- Ti4Cu3 (P6/mmm): EAM (force field) V/N 15 Å^3/atom
- AgCu2 (I4/mmm): DFT (r2SCAN) V/N 13 Å^3/atom
- SrCu2Al3 (P6/mmm): PET-OMAD-S (machine-learned potential) V/N 18 Å^3/atom
- GePtO4 (Cmmm): BEEF-vdW V/N 11 Å^3/atom
- Er3GaO (Pm-3m): DFT-PBEsol V/N 20 Å^3/atom
- Zr4Nb4BiSb3 (Amm2): PET-OMat-S (machine-learned potential) V/N 22 Å^3/atom
- Sc10CoNi (P-1): DFT-PBEsol V/N 21 Å^3/atom
- Ir4CuNi3 (Fmm2): DFT-PBEsol V/N 13 Å^3/atom
- TlI3 (Pnma): DFT (r2SCAN) V/N 42 Å^3/atom
- Ga2Te5 (I4/m): DFT (LDA) V/N 29 Å^3/atom
- ZrNb3Ti2Ge4 (Amm2): DFT (r2SCAN) V/N 17 Å^3/atom
- Sb4As2SeS2 (C2/m): DFT (r2SCAN) (remark: doubtful: it relaxed to a cell whose proportions differ from the given one's by over 8%) V/N 28 Å^3/atom